Computed values

1. MoSi2 [I4/mmm], fluorine interstitial migration, in the fastest direction, within the (001) plane: r²SCAN+rVV10 + harmonic transition-state theory on rescaled r²SCAN geometries and vibrations (remark: not checked against measurements; most of the impurity would be trapped at vacancies, so a measured diffusivity would be lower) log10 of the diffusivity in m²/s (100 °C) -13.5, log10 of the diffusivity in m²/s (400 °C) -10.4, log10 of the diffusivity in m²/s (800 °C) -9.0, activation energy of diffusion (Arrhenius slope at 400 °C) 0.52 eV, log10 of the diffusion prefactor D0 in m²/s (400 °C) -6.5
2. gaseous LaPhCl2, name: dichloro(phenyl)lanthanum: binary-encounter-Bethe (BEB) theory on Hartree-Fock orbitals with an ωB97M-V threshold (remark: not checked against measurements) total electron-impact ionization cross section at 70 eV 23.8 Å², total electron-impact ionization cross section at 100 eV 22.9 Å², total electron-impact ionization cross section at 200 eV 17.9 Å², total electron-impact ionization cross section at 500 eV 10.3 Å², total electron-impact ionization cross section at 1000 eV 6.23 Å²